First-principles data

Al4Ca [I4/mmm], chemical (antisite) disorder, long-range order parameter S = 0.00, with 1 fully ordered and 0 fully disordered | PBEsol (remark: the lattice partly rebuilt itself on relaxing; a cell changed shape, which a film might not allow) | minimum Ca–Ca nearest-neighbor distance: 3.21 Å | minimum Ca–Al nearest-neighbor distance: 2.89 Å | minimum Al–Al nearest-neighbor distance: 2.54 Å